Computed values

Task: estimate the r2SCAN ΔSCF on r2SCAN+rVV10 geometries result for a surface Ru atom (bonded to 9 Ru, and to N and Si of the adsorbate; level with the adsorbate-free surface's top heavy atom) beside reacted SiH3(NEt2) (split into C4H10NSi (on Ru) and 3 × H (on Ru)) on bare Ru(0001) (coverage 0.99 per nm²) (remark: its lab check passed, but had no case like this; other products may be lower).
Answer: Ru 3d5/2 core-level binding energy relative to EF (calibrated against one experimental peak) 279.85 eV, Ru 3d5/2 relative binding energy (substrate line set to zero) -0.15 eV, initial-state part of BE(Ru 3d5/2) − BE(substrate Ru 3d5/2) -0.13 eV and final-state contribution to the Ru 3d5/2 core-level shift relative to the substrate peak -0.02 eV

Q: What does PBEsol ΔSCF on r2SCAN+rVV10 geometries give for a surface Ru atom (bonded to 6 Al and 4 Ru, and to Al of the adsorbate; level with the adsorbate-free surface's top heavy atom) beside reacted AlMe2Cl (split into C2H6Al (on Ru) and Cl (on Al and Ru)) on bare RuAl (110) substrate (at a coverage of 1.00/nm²) (remark: its lab check passed, but had no case like this; its calibration, in a metal, may not carry over; other products may be lower)?
A: The Ru 3d5/2 core-level binding energy relative to EF (calibrated against one experimental peak) is 278.65 eV.